DFT results

NiCo$_{2}$Si$_{6}$ (11$\bar{2}$0) (space group P$\bar{3}$m1), d$_{slab}$ = 3.8 Å
functional: DFT-PBEsol
density of states within about 0.2 eV of the Fermi energy: 0.503 states/eV per atom

TaNb2N3 (space group P21/m), F substituting for N (next to 3 Nb and 3 Ta), 16.7% F
functional: PW91
density of states within about 0.4 eV of the Fermi energy: 0.429 states/eV per atom

Ba2Ag2PBi (space group P-6m2), (11-20) surface, 7.1 Å film
functional: DFT-PBEsol
work function Φ: 3.66 eV

L10 CuAu (110), d$_{slab}$ = 16.0 Å
functional: DFT (LDA)
density of states within about 0.2 eV of the Fermi energy: 0.319 states/eV per atom

ordered ZnS$_{0.5}$Se$_{0.5}$ (space group R3m)
functional: DFT-PBE
cell parameter a: 3.947 Å
c-axis lattice parameter: 19.36 Å
D$_{calc}$: 4.611 g/cm³
avg. NN distance r$_{NN}$: 2.387 Å
separation of the closest pair of atoms: 2.353 Å

ordered Hf$_{0.5}$Ti$_{0.5}$O$_{2}$ (space group Cmmm)
functional: DFT-PBEsol
cell volume per atom: 11.3 Å³ per atom

wurtzite HgS, Cu incorporated on the Hg sublattice (Cu$_{Hg}$), 1 out of 18
functional: DFT-PBE
cell parameter a: 4.197 Å
c-axis lattice parameter: 6.888 Å
mean dopant–neighbour distance over the 4 closest atoms: 2.324 Å
relative variation of the volume per atom: -2.444 %

AlAsN$_{2}$O (010) (space group Cc), d$_{slab}$ = 11.6 Å
functional: HSE06@PBE
calculated E$_{gap}$: 3.64 eV

ordered TaAs$_{0.75}$P$_{0.25}$ (space group C2)
functional: DFT-PBE
compression modulus: 183 GPa

ZrSSe, P substituting for S in a sheet, 1 in 12
functional: DFT-r2SCAN
remark: doubtful
work function Φ: 6.37 eV

Ta$_{3}$ZrC$_{4}$ (space group P2$_{1}$/m), neutral Ta-site vacancy (V$_{Ta}$) (site 2 of 3), cell size N$_{atoms}$ = 32
functional: DFT-r2SCAN
density of states within about 0.4 eV of the Fermi energy: 0.228 states/eV per atom

ZrNBr (space group Pmmn), freestanding sheet, number of layers: 1
functional: DFT (LDA)
cleavage energy: 0.23 J m-2

ordered GaAs$_{0.25}$Sb$_{0.75}$ (space group R3m)
functional: DFT-PBEsol
cell parameter a: 4.248 Å
c-axis lattice parameter: 41.60 Å

TiZr$_{2}$SiO$_{8}$ (space group I$\bar{4}$m2)
functional: DFT-PBE
calculated maximum bandgap in the neighbourhood of the Fermi energy: 3.505 eV
calculated HOMO-LUMO energy gap ΔE$_{HL}$: 3.505 eV

AlIn$_{2}$P$_{2}$Sb (space group P3m1), Te incorporated on the P sublattice (Te$_{P}$) (next to 1 Al and 3 In), 1 out of 8
functional: PBE+D4
substitutional energy: 0.73 eV

BiAu$_{2}$In (space group P$\bar{6}$m2), Ag incorporated on the In sublattice (Ag$_{In}$), 12.5% Ag doping
functional: optB88-vdW
density of states within about 0.4 eV of the Fermi energy: 0.350 states/eV per atom